DD-PBE0 on HSE06 geometries run on monoclinic zirconia, C_O–Ga_Zr pair, charge +2, spin 1/2, on the O site with 3 Zr at a mean 2.09 Å, about C1 symmetry, nucleus: Zr with 7 O at 2.05 to 2.28 Å, 3.11 Å from the atom with the most spin finished: ⁹¹Zr quadrupole coupling constant C_Q = -21.1 MHz, net unpaired spin inside the atomic Voronoi polyhedron = 0.007 electrons